Simulation summary

- D022 NbAl3, antimony atom occupying an aluminum lattice site (SbAl) (site 1 of 2), 1 in every 27 substituted: r2SCAN+SOC (remark: doubtful: it includes the strain energy of another functional's geometry) substitution energy 2.3 eV
- mcbirneyite (Cu3V2O8), chromium atom occupying a copper lattice site (Cr_Cu) (4-fold site), 1 in every 6 substituted: hybrid DFT (HSE06) substitution energy -2.6 eV
- Na2InBiI6 [R3], Hf substituting for Bi, 1 in 4: PET-OMat-S (machine-learned potential) substitution energy -1.4 eV
- TiCoSi [P-62m, hexagonal], niobium atom occupying a titanium lattice site (NbTi), 1 in every 9 substituted: hybrid DFT (HSE06) (remark: doubtful: it includes the strain energy of another functional's geometry) substitution energy 0.5 eV
- Co2Ge [P4/nmm, tetragonal], aluminum atom occupying a germanium lattice site (AlGe), 1 in every 8 substituted: DFT-PBEsol substitution energy 0.1 eV
- chalcopyrite CuAlS2, arsenic atom occupying a copper lattice site (AsCu), 1 in every 10 substituted: MACE-MPA-0+D3(BJ) (machine-learned potential) substitution energy 2.8 eV
- TiSi3O8 [P3, trigonal], nitrogen atom occupying an oxygen lattice site (NO) (site 3 of 4), 1 in every 24 substituted: MACE-MPA-0 (machine-learned potential) substitution energy 5.1 eV
- YSc2N3 [Cmcm], As substituting for N (next to 2 Sc and 3 Y), 1 in 18: MACE-MPA-0 (machine-learned potential) substitution energy 3.3 eV
- BaAg2Sb2 [Cmme, orthorhombic], lanthanum atom occupying a barium lattice site (LaBa), 1 in every 6 substituted: DFT-PBEsol substitution energy 0.2 eV
- BiSb3S6 [P2_1/m, monoclinic], zinc atom occupying an antimony lattice site (ZnSb) (site 1 of 3), 1 in every 12 substituted: DFT-PBEsol substitution energy 0.0 eV
- Mg2CdZn2O5 [I-4m2], Y substituting for Mg, 1 in 10: hybrid DFT (HSE06) (remark: doubtful: it includes the strain energy of another functional's geometry) substitution energy -1.2 eV
- Zr3Cu4Ge2 [P31m, trigonal], platinum atom occupying a copper lattice site (PtCu) (9-fold site), 1 in every 12 substituted: MS-PBEl substitution energy -1.2 eV
- NaCl-type GaN, lithium atom occupying a gallium lattice site (LiGa), 1 in every 27 substituted: hybrid DFT (HSE06) (remark: doubtful: it includes the strain energy of another functional's geometry) substitution energy 2.1 eV
- cubic CdO2 [Pa-3], F substituting for O, 1 in 16: DFT (r2SCAN) substitution energy -1.6 eV
- Pb4SnS4Se [C2, monoclinic], indium atom occupying a tin lattice site (InSn), 1 in every 5 substituted: DFT-PBEsol (remark: doubtful: it relaxed to a cell whose proportions differ from the given one's by over 8%) substitution energy 0.2 eV
- CoPdAs6 [C2/m, monoclinic], germanium atom occupying an arsenic lattice site (GeAs) (site 3 of 4), 1 in every 24 substituted: OFR2 (remark: doubtful: it includes the strain energy of another functional's geometry) substitution energy -0.1 eV
- PtIn2 [Fm-3m, cubic], cobalt atom occupying a platinum lattice site (CoPt), 1 in every 8 substituted: optB88-vdW (remark: doubtful: it includes the strain energy of another functional's geometry) substitution energy 1.6 eV
- Ba2SiSe4 [P2_1/m, monoclinic], germanium atom occupying a silicon lattice site (GeSi), 1 in every 4 substituted: r2SCAN+rVV10 substitution energy 0.8 eV
- Cd4S3Se [C2/m], Cl substituting for S (site 2 of 2), 1 in 12: PET-MAD-S 1.6 (machine-learned potential) substitution energy -1.1 eV
- rutile GeO2, bromine atom occupying an oxygen lattice site (BrO), 1 in every 16 substituted: optB86b-vdW (remark: doubtful: it includes the strain energy of another functional's geometry) substitution energy 6.0 eV
- HfRh2Ga [P4/mmm, tetragonal], gold atom occupying a rhodium lattice site (AuRh), 1 in every 16 substituted: DFT (r2SCAN) substitution energy 2.0 eV
- SrZn2O3 [Immm, orthorhombic], gallium atom occupying a zinc lattice site (GaZn), 1 in every 18 substituted: DFT-PBEsol substitution energy 0.0 eV
- La2BiSbTe2 [P-4m2, tetragonal], tungsten atom occupying a bismuth lattice site (WBi), 1 in every 4 substituted: r2SCAN+rVV10 (remark: doubtful) substitution energy 4.6 eV
- Zr2Ti3Ir [R-3m, rhombohedral], hafnium atom occupying a zirconium lattice site (HfZr), 1 in every 8 substituted: DFT-PBEsol substitution energy 0.1 eV
- KICl2 [R-3m, rhombohedral], tellurium atom occupying an iodine lattice site (TeI), 1 in every 7 substituted: DFT (r2SCAN) substitution energy 1.1 eV
- V3Ga2C [P4_132, cubic], aluminum atom occupying a gallium lattice site (Al_Ga), 1 in every 8 substituted: DFT (r2SCAN) substitution energy -0.1 eV
- SrMgIrGe2 [I-4m2, tetragonal], lead atom occupying a germanium lattice site (PbGe), 1 in every 10 substituted: PET-OMAD-S (machine-learned potential) substitution energy 1.1 eV
- Hg2Zn3Se4Te [Cm, monoclinic], cadmium atom occupying a mercury lattice site (CdHg) (site 2 of 2), 1 in every 6 substituted: PBEsol+D3(BJ) (remark: doubtful: it includes the strain energy of another functional's geometry) substitution energy -0.7 eV
- CsRbTe3 [Cc, monoclinic], antimony atom occupying a tellurium lattice site (SbTe) (5-fold site), 1 in every 18 substituted: DFT (r2SCAN) (remark: doubtful: it includes the strain energy of another functional's geometry) substitution energy 0.4 eV
- Mg4LaZn8 [C2/m, monoclinic], cadmium atom occupying a magnesium lattice site (CdMg), 1 in every 8 substituted: hybrid DFT (HSE06) substitution energy 0.0 eV
- Bi4Ta2O11 [P-1], Se substituting for O (site 4 of 11), 1 in 22: DFT (r2SCAN) substitution energy 3.5 eV
- Sn3PtS6Se2 [P3m1, trigonal], arsenic atom occupying a selenium lattice site (AsSe) (next to 3 Pt), 1 in every 6 substituted: HSE06+D3(BJ) (remark: doubtful: it includes the strain energy of another functional's geometry) substitution energy 1.1 eV